DFT results

hydroxylated (-111) face of monoclinic-phase HfO2 bearing 2.3 terminal and 2.3 bridging OH groups per square nanometer, surface Hf atom (bonded to 6 O, and to Se of the adsorbate; 1.7 Å below the adsorbate-free surface's top heavy atom) beside reacted H2Se (split into HSe (on Hf) and H (on O)), 0.76 nm⁻² coverage
functional: PBEsol ΔSCF on r²SCAN+rVV10 geometries
remark: its lab check passed, but had no case like this; other products may be lower; less sure for a transition metal in a compound
ΔBE(Hf 4f7/2) vs. the substrate peak: -0.03 eV

methylated amorphous SiO2 (a model of SiOCH), with 2.8 Si-CH3 and 1.4 OH per nm², reaction O-H* + Ru(chd)(CO)3 → O-Ru(CO)3(chd·H)* (Ru(chd)(CO)3 = tricarbonyl(1,3-cyclohexadiene)ruthenium) at a full inhibitor layer of bis(dimethylamino)dimethylsilane (bound by SiMe2(NMe2)2 + H* → SiC4H12N* + C2H7N; 0.7 per nm²), 1.45 nm² cell
functional: r²SCAN+rVV10
remark: not checked against measurements; from a constrained structure, not a true saddle; one patch of a glass that a learned potential made; the slab may have a lower form
transition-state level, with the zero of energy at the separated reactants: 2.76 eV
activation energy Ea referenced to the adsorbed state: 3.39 eV
ETS(inhibited) − ETS(uninhibited), each at its best site: 2.15 eV

Ti-substituted W(110) (one host atom replaced in the top layer)
functional: BEEF-vdW on rescaled rev-vdW-DF2 geometries
remark: the same calculation in rev-vdW-DF2 missed its lab check on pure metals
substitutional energy of Ti at the W site (μ_Ti and μ_W from the pure solids): -0.98 eV
ΔE_seg (this site minus the equivalent site at 4.4 Å depth): -0.18 eV

C(CHC)CCCHCHCH ring adsorbed on Ru(10-11)
functional: rev-vdW-DF2
net adsorbate charge (Bader partitioning of the electron density): -1.27 e
adsorption-induced work function shift Δφ for a surface area of 0.93 nm² per adsorbate: -0.76 eV
largest harmonic frequency of the adsorbed species: 3074 cm^-1

bare Cu(111), reaction [C2H3O2]* + AlMe2(OiPr) → Me* + [C2H3O2]AlMe(OiPr)* (AlMe2(OiPr) = isopropoxodimethylaluminium) at a full inhibitor layer of acetic acid (bound by AcOH → C2H3O2* + ½ H2; 6.7 per nm²), 1.48 nm² cell, gas at 10 Pa
functional: transition-state theory on r²SCAN+rVV10
remark: not checked against measurements; a chelated product may be lower; from a constrained structure, not a true saddle; with estimated vibrations
log10 of the backward rate constant (s⁻¹) at 250 °C: -4.6

LaCl3 (10-10), reaction La* + 3 Cl* + 2 CO(g) → La vacancy + LaCl3(CO)2(g) at a top La atom (originally bonded to 8 Cl), surface area of 1.96 nm² per cell
functional: HSE06-D3(BJ)//r²SCAN+rVV10
remark: not checked against measurements
overall energy of reaction per atom etched: 4.18 eV

non-polar orthorhombic Hf0.5Zr0.5O2 (space group Pbcn) doped with 18.8 cat.% Sn, unstressed, disorder represented by a single Hf13Zr13Sn6O64 quasirandom cell
functional: r2SCAN
remark: not checked against measurements
energy relative to the polar orthorhombic Pca2_1 phase: -21.3 meV per formula unit

polar orthorhombic (Pca21) Hf0.5Zr0.5O2 with N on 9.38% of the anion sites and compensating vacancies on 4.69% of the O sites, stress-free, one quasi-random Hf16Zr16O55N6 cell, single domain, axis 1 the long one and 3 along the polarization as counted from fluorite
functional: HSE06
remark: not checked against measurements; the polar phase is strongly distorted; a more distorted form of the stress-free polar phase is lower
piezoelectric coefficient e33: -0.65 C/m²
piezoelectric coefficient e31: -0.58 C/m²
piezoelectric coefficient e32: -0.89 C/m²
piezoelectric coefficient e15: -0.03 C/m²
piezoelectric coefficient e24: 0.54 C/m²

wurtzite-structure Al0.67Sc0.33N containing 4.17 at.% zinc and 4.17 at.% silicon relative to total cations, unstressed, disorder represented by a single Al28Sc16Si2Zn2N48 quasirandom cell
functional: r²SCAN+rVV10
remark: this method missed its lab check
high-frequency dielectric constant perpendicular to the c axis: 5.05
high-frequency dielectric constant parallel to the c axis: 5.30

Ba-substituted perovskite SrTiO3 (3 Ba on Sr sites per 4 formula units), lowest arrangement found, (110) film at 0% biaxial strain, space group Pm, pseudocubic axes a ≤ b
functional: PBEsol on r²SCAN+rVV10 geometries
remark: not checked against measurements; for one orientation of the dopants
mean Ti Born charge Z* parallel to a: 6.39 e
bb component of the Born effective charge tensor averaged over Ti sites: 6.39 e
average Born effective charge of Ti along the c axis: 6.41 e
mean O Born charge Z* parallel to a: -3.04 e
bb component of the Born effective charge tensor averaged over O sites: -3.04 e
average Born effective charge of O along the c axis: -3.05 e

a-InGaZnO4 at a low density of 5.53 g/cm³, O atom (bonded to 1 Ga and 3 Zn; 2.91 Å from the defect) at interstitial H (charge +1; as a hydroxyl; nearest metals Ga at 2.4 Å, Ga at 2.6 Å, Zn at 2.6 Å, Zn at 2.9 Å and Ga at 3.0 Å)
functional: r2SCAN
remark: not checked against measurements; a learned potential made the glass; without the cell's charged background, about 0.2 eV higher per unit of positive charge; with the core hole its sign may differ
initial-state O 1s binding energy relative to the average for oxygen in the defect-free film: 0.36 eV
initial-state ΔBE(O 1s) vs. the same atom without the defect: 0.29 eV

vacant Ru site in amorphous Ru80P20, site-averaged
functional: RPBE on r²SCAN geometries
remark: not checked against measurements; a learned potential made the glass; sites were chosen for an easy hop of the host's atom
vacancy migration energy by exchange with an adjacent Ru atom: 0.92 eV